Simulation summary

Q: What does PBEsol on r²SCAN+rVV10 geometries give for a (111) superlattice of perovskite SrTiO3 and SrHfO3 (2 and 2 cation planes in turn, stress-free, space group Pc, pseudocubic axes a ≤ b ≤ c) (remark: this method missed its lab check)?
A: The ε∞,aa is 5.25, the ε∞ along b is 5.27 and the optical dielectric constant along the c axis is 5.27.

Task: estimate the PBEsol result for perovskite (SrTiO3)_8 containing 1 substitutional Ce at Ti positions (stress-free, space group R3, pseudocubic axes a ≤ b ≤ c) (remark: the same calculation in PBEsol on the r2SCAN+rVV10 structure missed its lab check).
Answer: ε∞,aa 5.60, ε∞ along b 5.60 and optical dielectric constant along the c axis 5.60

Task: estimate the PBEsol on r²SCAN+rVV10 geometries result for rutile-type TiO2 with 2 V on the Ti sublattice and 2 N on the O sublattice per 8-formula-unit cell (most stable ordering identified (P1), optimized at zero stress, undistorted rutile axes labeled so that a ≤ b) (remark: this method missed its lab check).
Answer: ε∞,aa 8.04, ε∞ along b 7.89 and optical dielectric constant along the c axis 9.15

Task: estimate the PBEsol result for a periodic (100) heterostructure of rutile-structured TiO2 and SiO2 (fully relaxed P2/m cell, 7/1 cation-plane repeat, ideal rutile coordinate system) (remark: the same calculation in PBEsol on the r2SCAN+rVV10 structure missed its lab check).
Answer: ε∞,aa 6.66, ε∞ along b 6.67 and optical dielectric constant along the c axis 8.30

Task: estimate the PBEsol result for TiO2 with a rutile-type crystal structure ((001) film, -1% biaxial strain, space group P42/mnm, ideal rutile axes with a ≤ b) (remark: the same calculation in PBEsol on the r2SCAN+rVV10 structure missed its lab check).
Answer: ε∞,aa 7.46, ε∞ along b 7.46 and optical dielectric constant along the c axis 8.78

Task: estimate the LDA result for rutile TiO2 with 1 Pb for Ti and 2 Ta for Ti in 8 formula units (lowest arrangement found, stress-free, space group Cm, the ideal rutile cell's axes a ≤ b) (remark: the same calculation in PBEsol on the r2SCAN+rVV10 structure missed its lab check).
Answer: ε∞,aa 5.96, ε∞ along b 5.96 and optical dielectric constant along the c axis 7.25

Task: estimate the PBEsol result for magnesium- and tantalum-doped TiO2 anatase (1 Mg and 2 Ta in place of titanium in 8 formula units) (lowest-energy configuration found, zero stress, space group Cm, ideal anatase axes with a ≤ b) (remark: the same calculation in PBEsol on the r2SCAN+rVV10 structure missed its lab check).
Answer: ε∞,aa 5.98, ε∞ along b 5.94 and optical dielectric constant along the c axis 5.41

Task: estimate the LDA result for rutile-phase TiO2 containing 2 Al in place of Ti and 1 vacant O site per 8 formula units (single quasirandom supercell with Cm symmetry at zero stress, a ≤ b along the ideal rutile axes) (remark: the same calculation in PBEsol on the r2SCAN+rVV10 structure missed its lab check).
Answer: ε∞,aa 5.82, ε∞ along b 5.82 and optical dielectric constant along the c axis 6.39

Q: What does PBEsol give for the 8-formula-unit anatase TiO2 supercell with 1 Sn substituted for Ti ((101) film at +2% biaxial strain, space group Cm, the ideal anatase cell's axes) (remark: the same calculation in PBEsol on the r2SCAN+rVV10 structure missed its lab check)?
A: The ε∞,aa is 6.53, the ε∞ along b is 6.23 and the optical dielectric constant along the c axis is 5.96.

Task: estimate the PBEsol on r²SCAN+rVV10 geometries result for a superlattice of alternating (001) layers of perovskite SrTiO3 and LaAlO3 (P4bm phase, stress-free 3/1 cation-layer sequence, a ≤ b along the pseudocubic axes) (remark: this method missed its lab check).
Answer: ε∞,aa 5.83, ε∞ along b 5.83 and optical dielectric constant along the c axis 5.54

Task: estimate the PBEsol on r²SCAN+rVV10 geometries result for perovskite SrSnO3 ((110) film at 0% biaxial strain, space group Pnma, pseudocubic axes a ≤ b) (remark: this method missed its lab check; functionals give different space groups).
Answer: ε∞,aa 4.43, ε∞ along b 4.44 and optical dielectric constant along the c axis 4.44

Task: estimate the PBEsol on r²SCAN+rVV10 geometries result for TiO2 (rutile phase, 8-f.u. supercell, 1 Ti replaced with Ge) ((110) thin film strained to match SnO2 in plane, space group P1, a ≤ b in the ideal rutile setting) (remark: this method missed its lab check; for one orientation of the dopants).
Answer: ε∞,aa 6.45, ε∞ along b 6.48 and optical dielectric constant along the c axis 7.15

Q: What does PBEsol on r²SCAN+rVV10 geometries give for perovskite SrHfO3 with 1 Y for Hf and 1 Nb for Hf in 8 formula units (lowest arrangement found, stress-free, space group P-1, pseudocubic axes a ≤ b ≤ c) (remark: this method missed its lab check)?
A: The ε∞,aa is 4.51, the ε∞ along b is 4.54 and the optical dielectric constant along the c axis is 4.50.

Q: What does PBEsol on r²SCAN+rVV10 geometries give for a rutile TiO2 supercell (8 formula units) containing 2 interstitial H plus 1 Ca substituting for Ti (space group Cm, lowest-energy configuration sampled, fully relaxed at zero pressure, a ≤ b in the parent rutile frame) (remark: this method missed its lab check)?
A: The ε∞,aa is 6.00, the ε∞ along b is 6.33 and the optical dielectric constant along the c axis is 6.57.

Q: What does PBEsol on r²SCAN+rVV10 geometries give for TiO2 (rutile phase, 8-f.u. supercell, 1 Ti replaced with Zr) ((001) film, -2% biaxial strain, space group C2/m, ideal rutile axes with a ≤ b) (remark: this method missed its lab check)?
A: The ε∞,aa is 7.10, the ε∞ along b is 7.10 and the optical dielectric constant along the c axis is 8.14.

Task: estimate the LDA result for rutile-phase TiO2 containing 2 Al in place of Ti and 1 vacant O site per 16 formula units (lowest arrangement found, (101) film strained 50% of the way to the lattice of IrO2, space group Cm, the ideal rutile cell's axes) (remark: the same calculation in PBEsol on the r2SCAN+rVV10 structure missed its lab check; the rutile cell can't hold a distortion that may lower it; functionals give different space groups; for one orientation of the dopants).
Answer: ε∞,aa 6.34, ε∞ along b 6.24 and optical dielectric constant along the c axis 7.71

Q: What does LDA give for perovskite (SrTiO3)_4 containing 1 substitutional Hf at Ti positions (biaxially strained (001) film, ε = +3%, space group P2, pseudo-cubic frame with a ≤ b) (remark: the same calculation in PBEsol on the r2SCAN+rVV10 structure missed its lab check; for one orientation of the dopants; its symmetry isn't settled)?
A: The ε∞,aa is 5.27, the ε∞ along b is 5.27 and the optical dielectric constant along the c axis is 5.54.

Q: What does PBEsol on r²SCAN+rVV10 geometries give for the Ruddlesden–Popper (RP) compound Ba2HfO4 ((001) film, -2% epitaxial strain, I4/mmm phase, ideal RP cell axes, a ≤ b) (remark: this method missed its lab check)?
A: The ε∞,aa is 4.45, the ε∞ along b is 4.45 and the optical dielectric constant along the c axis is 4.50.

Task: estimate the PBEsol on r²SCAN+rVV10 geometries result for Ta/N co-substituted rutile TiO2 (1 Ti-site Ta and 1 O-site N per 16 f.u.) (space group Cm, lowest-energy configuration sampled, fully relaxed at zero pressure, a ≤ b in the parent rutile frame) (remark: this method missed its lab check).
Answer: ε∞,aa 7.38, ε∞ along b 7.38 and optical dielectric constant along the c axis 8.77

Task: estimate the PBEsol result for the Ruddlesden–Popper (RP) compound Ca2TiO4 ((001) film, in-plane strain εxx = εyy = -2%, space group Pbca, ideal RP cell frame with a ≤ b) (remark: the same calculation in PBEsol on the r2SCAN+rVV10 structure missed its lab check).
Answer: ε∞,aa 5.21, ε∞ along b 5.21 and optical dielectric constant along the c axis 4.85

Task: estimate the PBEsol on r²SCAN+rVV10 geometries result for the Ruddlesden–Popper (RP) compound Sr4Ti3O10 ((001) film at -2% biaxial strain, space group Cmce, the ideal Ruddlesden-Popper cell's axes a ≤ b) (remark: this method missed its lab check).
Answer: ε∞,aa 5.80, ε∞ along b 5.80 and optical dielectric constant along the c axis 5.45

Q: What does PBEsol on r²SCAN+rVV10 geometries give for perovskite SrZrO3 ((110) film at +2% biaxial strain, space group Pnma, pseudocubic axes a ≤ b) (remark: this method missed its lab check)?
A: The ε∞,aa is 4.68, the ε∞ along b is 4.68 and the optical dielectric constant along the c axis is 4.66.

Q: What does LDA give for a rutile TiO2 supercell (8 formula units) containing 1 interstitial Li plus 1 Ga substituting for Ti (most favorable arrangement found, cell and ions relaxed, space group P-1, axes referred to ideal rutile, a ≤ b) (remark: the same calculation in PBEsol on the r2SCAN+rVV10 structure missed its lab check)?
A: The ε∞,aa is 6.45, the ε∞ along b is 6.71 and the optical dielectric constant along the c axis is 7.78.

Task: estimate the PBEsol result for rutile-phase TiO2 containing 2 Al in place of Ti and 1 vacant O site per 16 formula units (lowest-energy ordering sampled, (110) thin film, 50% of the misfit with RuO2 accommodated elastically, Cm structure, undistorted rutile axes labeled so that a ≤ b) (remark: the same calculation in PBEsol on the r2SCAN+rVV10 structure missed its lab check; the rutile cell can't hold a distortion that may lower it; for one orientation of the dopants).
Answer: ε∞,aa 6.23, ε∞ along b 6.23 and optical dielectric constant along the c axis 7.28

Task: estimate the PBEsol on r²SCAN+rVV10 geometries result for a rutile TiO2 supercell (8 formula units) with 2 Y and 1 W substituting for Ti atoms (lowest-energy config. found, stress = 0, s.g. Imm2, ideal-rutile axes a ≤ b) (remark: this method missed its lab check).
Answer: ε∞,aa 5.37, ε∞ along b 5.37 and optical dielectric constant along the c axis 5.96

Q: What does LDA give for perovskite (SrTiO3)_8 containing 6 substitutional Hf at Ti positions (SQS, no configurational averaging, zero stress, space group: P21, pseudocubic axes: a ≤ b ≤ c) (remark: the same calculation in PBEsol on the r2SCAN+rVV10 structure missed its lab check)?
A: The ε∞,aa is 4.81, the ε∞ along b is 4.83 and the optical dielectric constant along the c axis is 4.70.

Q: What does PBEsol on r²SCAN+rVV10 geometries give for TiO2 (rutile phase, 16-f.u. supercell, 1 Ti replaced with Sn) (stress-free, space group Fmmm, the ideal rutile cell's axes a ≤ b) (remark: this method missed its lab check)?
A: The ε∞,aa is 7.10, the ε∞ along b is 7.10 and the optical dielectric constant along the c axis is 8.45.

Task: estimate the PBEsol on r²SCAN+rVV10 geometries result for nonstoichiometric perovskite BaTiO3 missing 1 Ba and 1 O per 8-formula-unit supercell (stress-free monoclinic Cm phase, most stable ordering found, pseudocubic frame with a ≤ b ≤ c) (remark: this method missed its lab check).
Answer: ε∞,aa 5.94, ε∞ along b 5.94 and optical dielectric constant along the c axis 5.26

Q: What does LDA give for perovskite-phase SrTiO3 with Y occupying 1 of the Ti sites and F occupying 1 of the O sites in 4 formula units (minimum-energy configuration among those sampled, fully optimized, P1 symmetry, a ≤ b ≤ c in pseudocubic notation) (remark: the same calculation in PBEsol on the r2SCAN+rVV10 structure missed its lab check)?
A: The ε∞,aa is 5.25, the ε∞ along b is 4.80 and the optical dielectric constant along the c axis is 5.00.

Q: What does LDA give for Ruddlesden-Popper Sr3Ti2O7 with 1 Sr replaced by La and 1 Ti replaced by Al per 2 formula units (lowest arrangement found, stress-free, space group Pm, the ideal Ruddlesden-Popper cell's axes a ≤ b) (remark: the same calculation in PBEsol on the r2SCAN+rVV10 structure missed its lab check; its symmetry isn't settled)?
A: The ε∞,aa is 5.19, the ε∞ along b is 5.19 and the optical dielectric constant along the c axis is 5.09.

Q: What does PBEsol on r²SCAN+rVV10 geometries give for Ruddlesden-Popper Sr3Ti2O7 with 1 Ti replaced by Hf per 2 formula units (stress-free, space group C2, the ideal Ruddlesden-Popper cell's axes a ≤ b) (remark: this method missed its lab check)?
A: The ε∞,aa is 5.15, the ε∞ along b is 5.15 and the optical dielectric constant along the c axis is 4.98.

Task: estimate the PBEsol result for the Ruddlesden–Popper (RP) compound Ba3Sn2O7 (stress-free I4/mmm structure, axes of the undistorted Ruddlesden-Popper cell, a ≤ b) (remark: the same calculation in PBEsol on the r2SCAN+rVV10 structure missed its lab check).
Answer: ε∞,aa 4.56, ε∞ along b 4.56 and optical dielectric constant along the c axis 4.63